First-principles data

(101) surface of α-cristobalite SiO$_{2}$ with a single-silanol density of 4.9 nm⁻², etch step (*O)3Si(CH3) + H2O(g) → (*O)2Si(CH3)(OH) + *OH (H2O breaking the Si-O back bond), 1.63 nm² cell by transition-state theory on rev-vdW-DF2//r2SCAN+rVV10 (remark: r2SCAN+rVV10 missed its lab check on barriers) => log10 of the rate constant in s⁻¹ for passage from the adsorbed state through the TS at 25 °C -19.5, log10 of the rate constant in s⁻¹ for passage from the adsorbed state through the TS at 250 °C -5.9, log10 of the rate constant in s⁻¹ for passage from the adsorbed state through the TS at 600 °C 1.4
bare AlN(10-10), reaction MeOH → OMe* + H* (dissociative adsorption), 0.93 nm² cell by transition-state theory on ωB97M-V//r2SCAN+rVV10 (remark: r2SCAN+rVV10 missed its lab check on barriers) => common logarithm of the rate constant in s⁻¹ for the adsorbed reactant to cross the barrier at 100 °C 11.8, common logarithm of the rate constant in s⁻¹ for the adsorbed reactant to cross the barrier at 200 °C 12.0, common logarithm of the rate constant in s⁻¹ for the adsorbed reactant to cross the barrier at 300 °C 12.1, common logarithm of the rate constant in s⁻¹ for the adsorbed reactant to cross the barrier at 400 °C 12.2
hydroxylated bixbyite In$_{2}$O$_{3}$(111) with 3.4 bridging OH/nm², reaction O-H* + AlCl3 → O-AlCl2* + HCl (first ligand exchange), 1.78 nm² cell by transition-state theory on RPBE//r2SCAN+rVV10 (remark: r2SCAN+rVV10 missed its lab check on barriers; the saddle may be that of another motion) => common logarithm of the rate constant in s⁻¹ for the adsorbed reactant to cross the barrier at 100 °C -1.6, common logarithm of the rate constant in s⁻¹ for the adsorbed reactant to cross the barrier at 200 °C 1.5, common logarithm of the rate constant in s⁻¹ for the adsorbed reactant to cross the barrier at 300 °C 3.5, common logarithm of the rate constant in s⁻¹ for the adsorbed reactant to cross the barrier at 400 °C 5.0
Si$_{0.5}$Ge$_{0.5}$(100) in which every dimer has its Si capped by OH and its Ge by H, on alternate sides of the row, etch step (*Ge)(*GeH)(*Si)Si(OH) + HF(g) + HF(g) → (*Ge)(*GeH)(*Si)SiF + HF(g) + H2O(g) (HF replacing OH, with a second HF as the proton's relay), at a site where one Si atom starts bonded to O at 1.66, Si at 2.37, Ge at 2.39, Ge at 2.46 Å, 1.22 nm² cell by transition-state theory on RPBE//r2SCAN+rVV10 (remark: r2SCAN+rVV10 missed its lab check on barriers; one random arrangement of the alloy) => lg(k/s⁻¹) at 25 °C, reactant already adsorbed -2.6, lg(k/s⁻¹) at 250 °C, reactant already adsorbed 3.5, lg(k/s⁻¹) at 600 °C, reactant already adsorbed 6.6
otherwise bare Ge(001)-(2×1), reaction SnH2* → SnH* + H* (decomposition of an adsorbed fragment; the group's H moves to a surface Ge atom that is two bonds from its site) bridging the two atoms of one dimer (Ge and Ge), 2.56 nm² cell by transition-state theory on HSE06-D3(BJ)//r2SCAN+rVV10 (remark: r2SCAN+rVV10 missed its lab check on barriers) => decadic logarithm of the kinetic constant for passing over the barrier, k in s⁻¹, at 300 °C 8.0, decadic logarithm of the kinetic constant for passing over the barrier, k in s⁻¹, at 400 °C 8.7, decadic logarithm of the kinetic constant for passing over the barrier, k in s⁻¹, at 500 °C 9.1
Si(110) with one H on each top Si atom, etch step (*Si)(*SiH)2SiI + I(g) → (*SiH)2SiI2 + *Si• (I• breaking the Si-Si back bond), 1.25 nm² cell by transition-state theory on HSE06-D3(BJ)//r2SCAN+rVV10 with a ωB97M-V cluster correction (remark: r2SCAN+rVV10 missed its lab check on barriers; semilocal DFT tends to lower or remove radicals' barriers) => lg(k/s⁻¹) at 25 °C, reactant already adsorbed -2.4, lg(k/s⁻¹) at 250 °C, reactant already adsorbed 4.2, lg(k/s⁻¹) at 600 °C, reactant already adsorbed 7.7
clean monoclinic HfO$_{2}$ ($\bar{1}$11) surface, reaction AlMe2* → AlMe* + Me* (further dissociation; following AlMe3 → AlMe2* + Me*; the grafted Al is bonded to two O of the surface), 1.31 nm² cell by transition-state theory on HSE06-D3(BJ)//r2SCAN+rVV10 (remark: not checked against measurements) => barrier-crossing rate constant at 100 °C expressed as log10(k/s⁻¹) 0.3, barrier-crossing rate constant at 200 °C expressed as log10(k/s⁻¹) 2.9, barrier-crossing rate constant at 300 °C expressed as log10(k/s⁻¹) 4.5, barrier-crossing rate constant at 400 °C expressed as log10(k/s⁻¹) 5.7
β-phase Si$_{3}$N$_{4}$(0001) at coverages of 6.0 NH$_{2}$ nm⁻² and 6.0 NH nm⁻², reaction N-SiBr3* + NH3 → N-SiBr2(NH2)* + HBr (co-reactant's ligand exchange; following N-H* + SiBr4 → N-SiBr3* + HBr; the grafted Si is bonded to one NH of the surface), 1.50 nm² cell by transition-state theory on HSE06-D3(BJ)//r2SCAN+rVV10 (remark: r2SCAN+rVV10 missed its lab check on barriers; the products lie above the transition state) => lg(k/s⁻¹) for passage over the barrier from the adsorbed state at 300 °C 9.3, lg(k/s⁻¹) for passage over the barrier from the adsorbed state at 400 °C 10.0